We ran HSE06 on Cs4CaF6 (R-3m) and found that its calculated band gap is 6.7 eV.